Computed values

1. Ga3PtTa2 in #166: r2SCAN meta-GGA lowest optical phonon at the zone centre (negative if imaginary) 32.72 cm⁻¹
2. MgO5Sn2Zn2 in #160: r2SCAN meta-GGA lowest optical phonon at the zone centre (negative if imaginary) -44.20 cm⁻¹
3. BaBiCaO6Sb in #146: r2SCAN meta-GGA lowest optical phonon at the zone centre (negative if imaginary) 103.1 cm⁻¹, mean electronic relative permittivity 4.740, long-wavelength refractive index (mean over directions) 2.177, birefringence (extraordinary less ordinary index) -0.083
4. AlB2-type scandium diboride, biaxial ε∥ = +1.6%, (0001) plane: r2SCAN meta-GGA lowest optical phonon at the zone centre (negative if imaginary) 404.2 cm⁻¹